RuAl (Pm-3m), Cr migration by the vacancy mechanism, on Al's site, paired with a vacancy of Al
functional: PBEsol on r²SCAN geometries
remark: in the lowest pair an atom of Ru has filled the Al vacancy and left its own site empty
magnetic moment of Cr (in the lowest state): 0.36 μB

Re (P63/mmc), Cr migration by the vacancy mechanism, on Re's site, paired with a vacancy of Re
functional: PBEsol on r²SCAN geometries
magnetic moment of Cr (at the transition state): 0 μB